According to r2SCAN-D4//ωB97X-D3(BJ), the gas-phase dissociative electron attachment e⁻ + MoOCl(OMe) → MoO(OMe) + Cl⁻ (remark: not checked against measurements) has a thermochemical threshold at 0 K of 0.79 eV.
According to harmonic transition-state theory on RPBE//rev-vdW-DF2, MoBr(ad) + H(ad) → Mo(ad) + HBr(ad) on Mo(111) (remark: probably too high; no saddle, and the path may rise further) has a log10 of the forward rate coefficient in s⁻¹ per surface site at 200 °C, for unit coverages of the reactants of -12.8, a log10 of the forward rate coefficient in s⁻¹ per surface site at 300 °C, for unit coverages of the reactants of -8.1 and a log10 of the forward rate coefficient in s⁻¹ per surface site at 400 °C, for unit coverages of the reactants of -4.7.
According to HSE06 on r2SCAN geometries, an O atom (bonded to 2 In, 1 Ga and 1 Zn; 2.55 Å from the defect) at an O vacancy (charge +2; the missing O was bonded to 1 In, 2 Ga and 1 Zn; nearest metals Ga at 2.1 Å, In at 2.2 Å, Ga at 2.3 Å, Zn at 2.4 Å and Ga at 3.6 Å) in a-InGaZnO4 (cooling rate 270 K/ps) (remark: such values missed their lab check; a learned potential made the glass) has a ¹⁷O quadrupole coupling constant (C_Q) of 1.65 MHz.
At the r2SCAN on r2SCAN+rVV10 geometries level, one H2 molecule in amorphous SiO2 (low density) (most stable site in a single supercell, center 3.14 Å from the nearest unperturbed host atom, shortest guest–host distance d(H–O) = 2.87 Å) (remark: not checked against measurements; the glass is a bond-switching model) shows a solution energy (relative to the free gas, negative if bound) of -0.04 eV.
At the HSE06 on r2SCAN+rVV10 geometries level, an m-ZrO2 (110) slab in vacuum (P21/c, 6 cation layers) (zero adsorbate coverage) (remark: this method missed its lab check; the k-mesh can miss a band edge) shows an IE from the bulk valence band edge (two-face mean) of 6.72 eV.
According to rev-vdW-DF2, CH3CH(a) → CH2CH(a) + H(a) on the Ir(111) facet (remark: not checked against measurements) has an energy of reaction with all species adsorbed separately of -0.32 eV.
At the r2SCAN+rVV10 level, the reaction O-H* + (O)2Hf(C5H5)(NMe2)* → (O)3Hf(C5H5)* + HNMe2 (later ligand exchange; following O-H* + HfCp(NMe2)3 → O-Hf(C5H5)(NMe2)2* + HNMe2 and then O-H* + O-Hf(C5H5)(NMe2)2* → (O)2Hf(C5H5)(NMe2)* + HNMe2; the grafted Hf is bonded to three O of the surface) on hydroxylated monoclinic HfO2(-111) surface with terminal and bridging OH densities of 2.3 and 2.3 nm⁻², respectively (1.31 nm² slab cell) (remark: not checked against measurements) shows an E_rxn to fully separated products of 1.47 eV, a pre-desorption reaction energy (to adsorbed products) of 0.10 eV and a desorption energy E_des (gaseous product) of 1.37 eV.
At the PBEsol level, polar orthorhombic (Pca21) Hf0.5Zr0.5O2 with Sb on 12.5% of the cation sites and compensating vacancies on 3.12% of the O sites (stress-free, one quasi-random Hf14Zr14Sb4O62 cell, uniform polarization reversal through the tetragonal structure) (remark: not checked against measurements) shows a ferroelectric switching barrier of 46.2 meV per formula unit, a reaction energy of polarization switching, E_final − E_initial, without dopant rearrangement of 25.8 meV per formula unit and a Ps along c (ΔP/2) of 38.4 μC cm⁻².
At the transition-state theory on optB88-vdW//r2SCAN+rVV10 (no better than guessing on published processes) level, the initial uptake of dimethylbis(methylcyclopentadienyl)hafnium after the inhibitor aniline (100 Pa; a full layer wherever it stays) on bare W(110) versus amorphous SiO2 with 4.1 OH per nm² (precursor at 10 Pa) (remark: r2SCAN+rVV10 missed its lab check on sticking probabilities; first steps on ideal surfaces, not a film's selectivity; one patch of a glass that a learned potential made; the slab has a lower form; this approach missed its lab check on selectivity; uptake on W(110) is rough) shows a log10 of the ratio of the uptake rate on W(110) to that on SiO2 at 150 °C of -3.2, a log10 of the ratio of the uptake rate on W(110) to that on SiO2 at 250 °C of -3.9 and a log10 of the ratio of the uptake rate on W(110) to that on SiO2 at 350 °C of -4.0.
According to RPBE//rev-vdW-DF2, BHF on Pt(111) (remark: the same calculation in rev-vdW-DF2 missed its lab check) has a formation energy taking BH3(g), HF(g) and H2(g) as reference states of -2.07 eV.
At the r2SCAN level, an O atom (bonded to 3 Ga; 3.88 Å from the defect) (the lower in shift of 2 such) at interstitial H (charge +1; as a hydroxyl; nearest metals In at 2.4 Å, Ga at 2.5 Å, Ga at 2.6 Å, Ga at 2.8 Å and Ga at 3.0 Å) in amorphous In-Ga-Zn-O (In:Ga:Zn = 1:4:1) (remark: not checked against measurements; a learned potential made the glass; without the cell's charged background, about 0.2 eV higher per unit of positive charge; with the core hole its sign may differ) shows an initial-state O 1s core-level binding energy shift relative to the O average in the defect-free film of -0.14 eV and a ΔEB(O 1s, initial state) with respect to the same site in the defect-free cell of 0.16 eV.
According to HSE06-D3(BJ)//r2SCAN+rVV10, the reaction SiH4(g) + H* → SiH3* + H2(g) (exchange with a surface group; the molecule's H atom bonds to the surface group's H atom, and the rest of the molecule stays on the surface) at a surface P atom on In0.5Ga0.5P(001) 2×2 surface under H coverage (one hydrogen atom per dimer, 1.28 nm² surface cell) (remark: not checked against measurements; one random arrangement of the alloy) has a surface reaction barrier from the adsorbed reactant, E_act of 1.65 eV, a saddle-point energy relative to the separated reactants of 1.26 eV, an Ea,rev (from adsorbed products) of 1.27 eV and an overall kinetic barrier for reaction and desorption (largest cumulative climb between any state and a later one) of 1.65 eV.
According to PBE0-D3(BJ), the gas-phase reaction ZnH(NEtMe) → Zn + HNEtMe (remark: not checked against measurements) has a one-step activation enthalpy at 298 K of 235.7 kJ mol⁻¹ and a single-step entropy of the transition state relative to the reactants at 298 K and 1 bar of 4 J/(mol K).
At the r2SCAN+rVV10 level, the reaction Zn(C2H5)* + F* + C2H6(g) → Zn(C2H5)2* + HF(g) at a top Zn atom (originally bonded to 5 F) on (110)-oriented ZnF2 surface (lateral cell area of 1.65 nm²) (remark: not checked against measurements; a state may be metastable) shows a reaction energy of the ligand uptake step of 3.16 eV.
At the r2SCAN+rVV10 on rev-vdW-DF2 geometries level, an ordered monolayer of the silanetriol C18H40O3Si (O-H* + R-Si(OH)3 → O-Si(OH)2R* + H2O, R = octadecyl) on 4H-SiC(0001), with one OH on each top Si atom (molecular coverage 4.07 nm⁻², 1 per periodic cell) (remark: this kind of calculation missed its lab check; on the hexagonally stacked one of this polytype's two terraces; such changes were mostly too negative; the silanes aren't cross-linked) shows a coating-induced vacuum level shift without band bending of 0.81 eV.
At the ωB97X-D3(BJ) level, gaseous VH4 (name: vanadium tetrahydride) shows a zero-point energy EZP of 0.599 eV, a lowest harmonic vibrational frequency of 25 cm^-1 and a highest normal-mode frequency (harmonic) of 1905 cm^-1.